DFT results

LuRhSn in P$\bar{6}$2m, (10$\bar{1}$0) face, 19.5 Å thick layer by DFT (r2SCAN) => surface energy 1.5 J/m²
CoCuSn4 in P4/mmm, (101) surface, 7.2 Å film by HSE12s => calculated band gap 0.0 eV